DFT results

We ran HSE06 hybrid DFT on threefold vacancy beside Ti in HfO2 at Δμ(O) = −1.6 eV (remark: Fermi level 2 eV below the conduction edge) and found that its E$_{form}$ is 4.05 eV.